{"formula": "In5S8", "sg": "I-4m2, tetragonal", "case": "Al_In defect (4-fold site), 1 in 10", "xc": "HISS", "electronic density of states near the Fermi level (within about 0.4 eV) [states/eV per atom]": 0.563}
{"formula": "RhPt8Al2", "sg": "C2/m, monoclinic", "xc": "HSEsol", "calculated VBM–CBM gap [eV]": 0.0}
{"formula": "scheelite-type barium tungstate", "sg": "I41/a, tetragonal", "case": "Bi_W defect, 1 in 4", "xc": "r2SCAN", "lattice parameter a [angstrom]": 5.712, "length of lattice vector c [angstrom]": 12.54, "mean dopant–neighbour distance over the 4 closest atoms [angstrom]": 2.002, "per-atom volume change ΔV/V_0 [%]": 1.260}
{"formula": "GaAl2P3", "sg": "Cc", "xc": "PBEsol", "B_0 [GPa]": 86}
{"formula": "Pb4SnTe5 (001) surface", "sg": "I4/mmm, tetragonal", "case": "16.0 Å film", "xc": "PBEsol", "surface energy per unit area [J m-2]": 0.2}
{"formula": "ZrPd14In", "sg": "P4/mmm", "case": "neutral Pd vacancy (site 2 of 5), 32-atom cell", "xc": "r2SCAN", "electronic density of states near the Fermi level (within about 0.4 eV) [states/eV per atom]": 0.964}
{"formula": "Ti2AgAu3", "sg": "Imma", "xc": "EAM (force field)", "atomic volume [Å3/atom]": 18}
{"formula": "Sr2CaAu2 (100) surface", "sg": "P4/mbm, tetragonal", "case": "12.1 Å film", "xc": "MS-PBEl", "remark": "doubtful: it includes the strain energy of another functional's geometry", "surface energy per unit area [J m-2]": 0.6}